Compound  Space group  Functional  Result
RbAgUS3  Cmcm  r²SCAN+rVV10 shifted to the HSE06 gap  theoretical onset energy in excess of the band gap Eg 0.17 eV; direct absorption onset at α = 10 μm⁻¹ 2.85 eV; direct optical absorption coefficient α at λ = 589 nm 0.00 per μm; photovoltaic efficiency limit of a 0.5 μm film from direct optical transitions 10.4 %
TiNb3Sn2B2  P3m1  r2SCAN  reflectance at 450 nm 49 %; reflectance at 550 nm 47 %; reflectance at 633 nm 44 %; reflectance at 650 nm 44 %
KYPo2  R-3m  r²SCAN+rVV10  in-plane (ab) electron effective mass 0.42 m_0; me* along c 0.80 m_0
Ga4Al  P4/mmm  r2SCAN  unscreened Drude plasma frequency ħω_p 8.79 eV; lowest principal unscreened plasma frequency 8.29 eV; position of the lowest plasmon resonance 13.78 eV; Q_LSP (−ε′/ε″) at 633 nm 2.0; fraction of incident sunlight absorbed by an opaque specimen 15 %; luminous transmittance of a 10 nm thick film 15 %